Ti3Ta2WO14 in P21/m by r2SCAN+rVV10 → total magnetic moment per atom 0.00 μB per atom
copper(I) vanadate in Pnma, #62 by r2SCAN+U → total magnetic moment per atom 0.00 μB per atom
Ir10Au22Be15 in I4/mmm by r2SCAN → total magnetic moment per atom 0.00 μB per atom
HgSiSe3 in Pnma by r2SCAN → total magnetic moment per atom 0.00 μB per atom